Computed values

At the PBEsol level, the (010) surface of Mg2ZnTe3 (Cc) (20.1 Å film) shows a surface energy of 0.3 J/m2.
According to optB88-vdW, a LaRhIn2(001) slab (No. 63) (thickness t = 11.9 Å) (remark: doubtful: it includes the strain energy of another functional's geometry) has a surface energy of 1.2 J/m2.
At the PET-OMat-S (machine-learned potential) level, a Fe3Pt2Ni(100) slab (No. 12) (thickness t = 12.8 Å) shows a surface energy of 1.5 J/m2.
According to PBEsol, the (11-20) surface of SrFeO6I (P312) (7.8 Å film) (remark: not the ground state; doubtful: the cell isn't fully relaxed) has a surface energy of 0.5 J/m2.
At the r2SCAN level, a Ti6PtGe2(10-10) slab (No. 189) (thickness t = 6.2 Å) shows a surface energy of 2.2 J/m2.
According to SOGGA, the (001) surface of SrIrSi (P213) (6.4 Å film) (remark: doubtful: it includes the strain energy of another functional's geometry) has a surface energy of 1.3 J/m2.
According to PBEsol, a ThS2(311) slab (No. 225) (thickness t = 11.9 Å) has a surface energy of 1.0 J/m2.
At the LDA level, the (11-20) surface of PtAu3 (R-3m) (4.3 Å film) (remark: doubtful: it includes the strain energy of another functional's geometry) shows a surface energy of 2.1 J/m2.
At the LDA level, an YRhPO(100) slab (No. 129) (thickness t = 5.9 Å) (remark: doubtful: it includes the strain energy of another functional's geometry) shows a surface energy of 1.7 J/m2.
According to GAM, a Cs2PoI6(111) slab (No. 225) (thickness t = 20.3 Å) has a surface energy of 0.1 J/m2.
At the r2SCAN+SOC level, a VMo4(0001) slab (No. 166) (thickness t = 13.4 Å) (remark: doubtful: it includes the strain energy of another functional's geometry) shows a surface energy of 3.3 J/m2.
According to r2SCAN+SOC, a Zr3Ta2AlC2(11-20) slab (No. 156) (thickness t = 4.7 Å) (remark: doubtful: it includes the strain energy of another functional's geometry) has a surface energy of 2.4 J/m2.